film of orthorhombic AgCuS(010) on SiO2(100) [P41212] by r²SCAN+rVV10 → shortest distance across 1.83 Å
film of fcc Ag(111) on rhombohedral InF3(0001) by r²SCAN+rVV10 → shortest distance across 2.28 Å, interface dipole -1.66 eV
film of hexagonal Ti(10-10) on orthorhombic PbZrO3(011) by r²SCAN+rVV10 → shortest distance across 1.80 Å, interface dipole 0.155 eV
film of fcc Au(111) on scheelite-type SrZnF4(101) by r²SCAN+rVV10 → shortest distance across 2.43 Å, interface dipole -0.623 eV
Pnma ZrGe(110) on P4/nmm Bi2OS2(001) by r²SCAN+rVV10 → shortest distance across 2.46 Å, interface dipole -0.235 eV
film of rock-salt LaBi(100) on cubic ScPtSb(110) by r²SCAN+rVV10 → shortest distance across 2.93 Å, interface dipole -0.343 eV
film of fluorite-type NiSi2(111) on rhombohedral RbTmS2(0001) by r²SCAN+rVV10 → shortest distance across 3.72 Å, interface dipole 3.13 eV
film of hexagonal Nd(0001) on scheelite-type CaZnF4(101), fit 2 by r²SCAN+rVV10 → shortest distance across 2.32 Å, interface dipole 0.180 eV